At the GGA-PBEsol level, SrZrP2O8 (space group C2/m) shows a formation energy of -2.89 eV atom⁻¹. At the GGA-PBEsol level, PtS₈Sn₃ (space group R3̄m) shows a formation energy of -0.46 eV atom⁻¹. According to r²SCAN, HgSSeZn (space group R3m) (-1.5% equibiaxial strain in (0001), other strain components zero) (remark: without LO-TO splitting) has a highest phonon wavenumber at q = 0 (without LO–TO splitting) of 305 cm-1. At the PET-MAD-S 1.6 (machine-learned potential) level, InGaBi2 (space group P3m1) shows a c44 of 18.68 GPa, a VRH Poisson's ratio of 0.263, an aggregate compressional wave velocity VP of 3.052 km/s, a shear sound speed (polycrystalline) of 1.730 km/s and a Debye temperature from elastic wave velocities of 174.8 K.